Computed values

amorphous In-Ga-Zn-O (In:Ga:Zn = 4:1:1), Zn atom (bonded to 5 O at 1.94 to 2.19 Å), defect-free, melt-quenched sample 2; LAK on r2SCAN geometries (remark: such values missed their lab check; a learned potential made the glass); quadrupole coupling C_Q of ⁶⁷Zn 31.0 MHz
amorphous In-Ga-Zn-O (In:Ga:Zn = 10:1:1), Zn atom (bonded to 4 O at 1.89 to 2.04 Å), defect-free, melt-quenched sample 4; LAK on r2SCAN geometries (remark: such values missed their lab check; a learned potential made the glass); quadrupole coupling C_Q of ⁶⁷Zn -19.1 MHz
amorphous InGaZnO4 of low density (5.53 g/cm³), Zn atom (bonded to 4 O and 1 H; to 4 O without the defect; 1.71 Å from the defect) at interstitial H (charge -1; as H on metal; nearest metals Zn at 1.6 Å, Zn at 1.7 Å, Zn at 2.9 Å, Zn at 3.1 Å and In at 3.3 Å); LAK on r2SCAN geometries (remark: such values missed their lab check; a learned potential made the glass; usually not the lowest form at this charge); quadrupole coupling C_Q of ⁶⁷Zn -12.7 MHz
amorphous InZnO_x (In/Zn = 1/3), Zn atom (bonded to 4 O; 2.43 Å from the defect) at an O vacancy holding two H (charge +2; as one H on metal and a hydroxyl; the missing O was bonded to 1 In and 3 Zn; nearest metals Zn at 2.0 Å, Zn at 2.3 Å, Zn at 2.4 Å, In at 2.4 Å and Zn at 3.2 Å); r2SCAN meta-GGA (remark: such values missed their lab check; a learned potential made the glass; the sign means little, as η is near 1); quadrupole coupling C_Q of ⁶⁷Zn -23.9 MHz; field-gradient asymmetry η 0.97
amorphous In-Ga-Zn-O (In:Ga:Zn = 4:2:3), Zn atom (bonded to 3 O; to 4 O without the defect; 2.30 Å from the defect) at an O vacancy (charge 0; the missing O was bonded to 1 In, 1 Ga and 1 Zn; nearest metals Ga at 1.5 Å, In at 1.7 Å, Zn at 2.3 Å, In at 3.2 Å and Zn at 3.4 Å); r2SCAN meta-GGA (remark: such values missed their lab check; a learned potential made the glass); quadrupole coupling C_Q of ⁶⁷Zn 48.4 MHz; field-gradient asymmetry η 0.11
amorphous In-Ga-Zn-O (In:Ga:Zn = 2:2:1), Zn atom (bonded to 4 O at 1.92 to 2.05 Å), defect-free, melt-quenched sample 7; r2SCAN meta-GGA (remark: such values missed their lab check; a learned potential made the glass; the sign means little, as η is near 1); quadrupole coupling C_Q of ⁶⁷Zn -21.5 MHz; field-gradient asymmetry η 0.95
amorphous In-Ga-Zn oxide (In:Ga:Zn = 1:1:2), Zn atom (bonded to 4 O; 2.51 Å from the defect) at interstitial H (charge +1; as a hydroxyl; nearest metals Zn at 2.2 Å, Zn at 2.5 Å, In at 2.6 Å, In at 2.8 Å and In at 2.8 Å); LAK on r2SCAN geometries (remark: such values missed their lab check; a learned potential made the glass); quadrupole coupling C_Q of ⁶⁷Zn -29.2 MHz
amorphous In-Ga-Zn-O (In:Ga:Zn = 1:2:1), Zn atom (bonded to 5 O; 3.29 Å from the defect) at an O vacancy holding two H (charge 0; as two H on metals; the missing O was bonded to 1 In, 2 Ga and 1 Zn; nearest metals Ga at 1.8 Å, Ga at 2.1 Å, In at 2.1 Å, Zn at 2.6 Å and Zn at 3.6 Å); r2SCAN meta-GGA (remark: such values missed their lab check; a learned potential made the glass); quadrupole coupling C_Q of ⁶⁷Zn -17.8 MHz; field-gradient asymmetry η 0.21
amorphous In-Ga-Zn-O (In:Ga:Zn = 1:3:2), Zn atom (bonded to 4 O; to 5 O without the defect; 2.53 Å from the defect) at an O vacancy (charge 0; the missing O was bonded to 2 In, 1 Ga and 1 Zn; nearest metals In at 1.8 Å, In at 1.9 Å, Ga at 2.2 Å, Zn at 2.5 Å and Ga at 3.6 Å); HSE06 on r2SCAN geometries (remark: such values missed their lab check; a learned potential made the glass); quadrupole coupling C_Q of ⁶⁷Zn 18.1 MHz
amorphous In-Ga-Zn-O (In:Ga:Zn = 1:1:4), Zn atom (bonded to 4 O; 2.65 Å from the defect) at interstitial H (charge -1; as H on metal; nearest metals Zn at 1.6 Å, Zn at 2.0 Å, Zn at 2.5 Å, Zn at 2.7 Å and Zn at 3.1 Å); LAK on r2SCAN geometries (remark: such values missed their lab check; a learned potential made the glass; usually not the lowest form at this charge); quadrupole coupling C_Q of ⁶⁷Zn 19.8 MHz
amorphous In-Ga-Zn-O (In:Ga:Zn = 1:3:6), Zn atom (bonded to 4 O; to 6 O without the defect; 3.50 Å from the defect) at an O vacancy (charge +2; the missing O was bonded to 2 In, 1 Ga and 1 Zn; nearest metals In at 2.0 Å, Zn at 2.2 Å, Ga at 2.3 Å, In at 2.7 Å and Zn at 3.3 Å); LAK on r2SCAN geometries (remark: such values missed their lab check; a learned potential made the glass; includes a lasting rearrangement of the glass); quadrupole coupling C_Q of ⁶⁷Zn -21.2 MHz
amorphous In-Ga-Zn oxide (In:Ga:Zn = 2:1:2), Zn atom (bonded to 5 O; 2.44 Å from the defect) at an O vacancy holding two H (charge +2; as one H on metal and a hydroxyl; the missing O was bonded to 2 In, 1 Ga and 1 Zn; nearest metals Zn at 1.9 Å, In at 2.2 Å, Ga at 2.4 Å, In at 2.6 Å and Zn at 3.2 Å); HSE06 on r2SCAN geometries (remark: such values missed their lab check; a learned potential made the glass; the sign means little, as η is near 1); quadrupole coupling C_Q of ⁶⁷Zn 4.9 MHz
amorphous In-Ga-Zn oxide (In:Ga:Zn = 5:1:3), Zn atom (bonded to 5 O; 3.70 Å from the defect) at interstitial H (charge -1; as H on metal; nearest metals In at 1.8 Å, Zn at 1.9 Å, In at 2.7 Å, Zn at 2.8 Å and Zn at 3.6 Å); HSE06 on r2SCAN geometries (remark: such values missed their lab check; a learned potential made the glass; usually not the lowest form at this charge); quadrupole coupling C_Q of ⁶⁷Zn 19.4 MHz
amorphous In-Ga-Zn oxide (In:Ga:Zn = 3:1:1), Zn atom (bonded to 5 O; 3.15 Å from the defect) at an O vacancy (charge 0; the missing O was bonded to 2 In and 2 Zn; nearest metals In at 1.8 Å, Zn at 2.0 Å, Zn at 2.1 Å, In at 2.4 Å and Zn at 3.2 Å); HSE06 on r2SCAN geometries (remark: such values missed their lab check; a learned potential made the glass); quadrupole coupling C_Q of ⁶⁷Zn -26.0 MHz
amorphous InZnO_x (In/Zn = 1/2), Zn atom (bonded to 4 O at 1.95 to 2.06 Å), defect-free, melt-quenched sample 2; r2SCAN with semicore states (remark: such values missed their lab check; a learned potential made the glass); quadrupole coupling C_Q of ⁶⁷Zn 19.6 MHz
amorphous InZnO_x (In/Zn = 5/1), Zn atom (bonded to 3 O; to 4 O without the defect; 2.44 Å from the defect) at an O vacancy (charge +2; the missing O was bonded to 1 In and 2 Zn; nearest metals In at 2.4 Å, Zn at 2.4 Å, Zn at 2.7 Å, In at 3.6 Å and In at 3.7 Å); r2SCAN meta-GGA (remark: such values missed their lab check; a learned potential made the glass); quadrupole coupling C_Q of ⁶⁷Zn 50.2 MHz; field-gradient asymmetry η 0.48
amorphous GaZnO_x (Ga/Zn = 1/5), Zn atom (bonded to 4 O; 3.95 Å from the defect) at interstitial H (charge -1; as a hydroxyl; nearest metals Zn at 2.2 Å, Ga at 2.3 Å, Zn at 2.5 Å, Zn at 2.6 Å and Zn at 2.7 Å); HSE06 on r2SCAN geometries (remark: such values missed their lab check; a learned potential made the glass; metals trap two of the electrons, and in HSE06 such forms are almost never as stable as charge +1; includes a lasting rearrangement of the glass); quadrupole coupling C_Q of ⁶⁷Zn -17.5 MHz
amorphous In-Ga-Zn-O (In:Ga:Zn = 3:1:2), Zn atom (bonded to 4 O at 1.91 to 2.26 Å), defect-free, melt-quenched sample 3; r2SCAN meta-GGA (remark: such values missed their lab check; a learned potential made the glass); quadrupole coupling C_Q of ⁶⁷Zn 37.4 MHz; field-gradient asymmetry η 0.48
amorphous In-Ga-Zn oxide (In:Ga:Zn = 3:2:1), Zn atom (bonded to 4 O at 1.91 to 2.12 Å), defect-free, quenched sample 1; HSE06 on r2SCAN geometries (remark: such values missed their lab check; a learned potential made the glass); quadrupole coupling C_Q of ⁶⁷Zn 17.4 MHz
amorphous InZnO_x (In/Zn = 1/5), Zn atom (bonded to 4 O; 3.21 Å from the defect) at interstitial H (charge -1; as a hydroxyl; nearest metals Zn at 2.3 Å, Zn at 2.3 Å, Zn at 2.6 Å, Zn at 2.7 Å and Zn at 2.9 Å); r2SCAN meta-GGA (remark: such values missed their lab check; a learned potential made the glass; it may ionize in a larger cell; metals trap two of the electrons, and in HSE06 such forms are almost never as stable as charge +1); quadrupole coupling C_Q of ⁶⁷Zn 15.7 MHz; field-gradient asymmetry η 0.59